Calculations on AlAg (P4/mmm) with r2SCAN (remark: doubtful: it includes the strain energy of another functional's geometry) yield an enthalpy of mixing ΔH_mix with respect to pure Fm-3m aluminum and Fm-3m silver of 30.20 meV atom⁻¹.
With r2SCAN, we obtain for AlAg3 (No. 221) (remark: doubtful: it includes the strain energy of another functional's geometry) an enthalpy of mixing ΔH_mix with respect to pure Fm-3m aluminum and Fm-3m silver of -22.19 meV atom⁻¹.